Simulation summary

When PdCu4Ag in F-43m is calculated with MACE-MPA-0 (machine-learned potential), the cell volume per atom is 13.5 Å³/atom. When SrCaZnP2 in Cmc2_1 ((001) in-plane biaxial strain of -3%, no out-of-plane cell relaxation) is calculated with vdW-DF, the theoretical direct band gap is 1.288 eV. We ran r2SCAN+D3(BJ) on SiAs in R3m (on the lattice of SiP) and found that its c33 is 69.68 GPa, its c44 is 16.85 GPa and its isotropic Poisson ratio (VRH) is 0.261. When ZrTiTa12W2 in Fm-3 (+3% uniaxial strain along [110], other dimensions held) is calculated with r²SCAN, the density of states within about 0.4 eV of the Fermi energy is 0.915 states/eV per atom, the strain energy is 13.09 meV/atom and the uniaxial stress (tension positive) is 7.568 GPa.